Simulation summary

crystal & symmetry & theory & remark & ΔHf [eV per atom] & experiment \\
\hline
KTlBa2Br6 & R3 & PET-MAD-S 1.6 (machine-learned potential) & - & -2.19 & - \\
Zn2SnGePAs3 & No. 1 & HSE06 & - & -0.25 & - \\
Pb2SnS3 & Immm & HSE06 & - & -0.49 & - \\
InAl4P5 & R3m & LAK & doubtful: it includes the strain energy of another functional's geometry & -0.68 & - \\
B2BrI5 & Pm & r2SCAN+D3(BJ) & - & -0.42 & - \\
Rh-Cu-Al compound RhCuAl2 & No. 186 & HSE06 & - & -0.67 & - \\
Ag2GaBO4 & I-4 & MACE-MPA-0+D3(BJ) (machine-learned potential) & - & -1.46 & - \\
Ru-Ni compound Ru2Ni & No. 139 & PET-OMat-S (machine-learned potential) & - & 0.14 & - \\
Zr-Ir-In compound ZrIr2In & No. 123 & r²SCAN & - & -0.65 & - \\
Ge4Sn2S4TeSe & Cm & r²SCAN & doubtful: it relaxed to a cell whose proportions differ from the given one's by over 8% & -0.21 & - \\
silver thallium sulfide AgTlS & No. 129 & MACE-MPA-0 (machine-learned potential) & doubtful: it includes the strain energy of another functional's geometry & -0.20 & AgTlS (phase not stated): formation enthalpy = -72.9 kJ/mol (298 K, EMF) \\
InGaAlBAs4 & No. 82 & PET-MAD-S 1.6 (machine-learned potential) & - & -0.26 & - \\
TlAlPAs & Cc & HSE06 & - & -0.28 & - \\
LiBrF6 & R-3m & rSCAN & doubtful: it includes the strain energy of another functional's geometry & -1.40 & - \\
Pt2NiCuAl2 & R3m & AM05 & - & -0.26 & - \\
Sr3CaAu4P4 & C2/m & GGA-PBEsol & - & -0.94 & - \\
ordered Sr1.75Ca0.25As & No. 160 & GGA-PBEsol & - & -0.86 & - \\
SnSb2O6 & No. 15 & MACE-MPA-0 (machine-learned potential) & - & -1.51 & - \\
TiCuIn & P63/mmc & mBEEF & - & -0.18 & - \\
Ba-Eu-Zn compound BaEu3Zn2 & No. 99 & PET-OMat-S (machine-learned potential) & - & -0.18 & - \\
neodymium gold zinc silicide Nd2AuZnSi2 & No. 187 & SevenNet-0 (machine-learned potential) & - & -0.74 & - \\
Ca-Ag-Zn-Al compound CaAgZn2Al & No. 44 & HSE06 & doubtful: it includes the strain energy of another functional's geometry & -0.19 & - \\
Sn3Ge3Pb2 & R3m & LDA & doubtful: it includes the strain energy of another functional's geometry & 0.15 & - \\
Ru-Al compound Ru2Al3 & No. 139 & GGA-PBEsol & - & -0.68 & - \\
vanadium molybdenum tungsten oxide V2MoWO10 & No. 81 & GGA-PBEsol & not the ground state; doubtful: it includes the strain energy of another functional's geometry & -2.19 & - \\
Mg-Ga-Al compound MgGa2Al2 & No. 139 & GGA-PBEsol & - & -0.04 & - \\
hafnium mercury telluride HfHgTe2 & No. 156 & PET-OMat-S (machine-learned potential) & - & -0.61 & - \\
Zn5S3Se2 & I-4m2 & LDA & - & -0.74 & - \\
molybdenum vanadium ruthenium carbide MoVRuC & No. 164 & MACE-MPA-0 (machine-learned potential) & - & -0.22 & - \\
niobium nickel boride NbNiB4 & No. 65 & WC & doubtful: it includes the strain energy of another functional's geometry & -0.35 & - \\
titanium tin platinum selenide TiSnPtSe6 & No. 156 & HSE06+D3(BJ) & - & -0.70 & - \\
AlIn2Te2S2 & No. 8 & r²SCAN & - & -0.57 & - \\